Simulation summary

| crystal | symmetry | case | method | mean outward NN displacement Δr around the defect [Å] | displacement d_max of the most displaced host atom [Å] |
|---|---|---|---|---|---|
| BiCs2F6 | P-3m1 | neutral cesium vacancy, 27-atom simulation cell | DFT (r2SCAN) | 0.111 | 0.153 |